Calculated properties

When Cd4Sn2STe5 [P3m1] is calculated with MACE-MPA-0 (machine-learned potential), the volume is 29 Å³/atom.
When Ta2W3N5 [Amm2, No. 38] is calculated with r²SCAN, the volume is 10 Å³/atom.
We ran r2SCAN+rVV10 on TaIrNi2 [P4/mmm, No. 123] and found that its volume is 13 Å³/atom.
We ran PET-OMat-S (machine-learned potential) on Cs8SeSTe2 [P2/m, No. 10] and found that its volume is 55 Å³/atom.
When TiNb15 [Pm-3m, No. 221] is calculated with PBEsol, the volume is 17 Å³/atom.
When SrCaY4O8 [Amm2, No. 38] is calculated with PBEsol, the volume is 14 Å³/atom.
When YAg2Ga2 [I4/mmm, No. 139] is calculated with r²SCAN, the volume is 20 Å³/atom.
When Y2CuZn4Ga3 [P-4m2, No. 115] (-1% equibiaxial strain in (100)) is calculated with PBEsol, the volume is 17 Å³/atom.